Simulation summary

Cu2V2O7 (P-1), at 600 K / r2SCAN / lattice thermal conductivity within one 100 nm grain (a): 1.9 W/(m K) / lattice thermal conductivity within one 100 nm grain (b): 1.4 W/(m K) / lattice thermal conductivity within one 100 nm grain (c): 1.6 W/(m K)
In2GeS (I-42d), holes / r2SCAN+SOC (remark: The undoped crystal's own electrons and holes change the coefficient by 10 μV/K or more up to 10¹⁹ per cm³ at 600 K and up to 10²⁰ at 900 K, and the second set's often at heavier doping and lower temperature too. Those values, of which some even have their sign reversed, hang on the gap, and on giving electrons and holes the same relaxation time. r2SCAN usually makes a gap too narrow. HSE06 gives these bands a gap of 0.70 eV) / Seebeck coefficient at 300 K (doping 1e+18 per cm³): 625 μV/K / Seebeck coefficient at 300 K (doping 1e+19 per cm³): 429 μV/K / Seebeck coefficient at 300 K (doping 1e+20 per cm³): 248 μV/K / Seebeck coefficient at 300 K (doping 1e+21 per cm³): 100 μV/K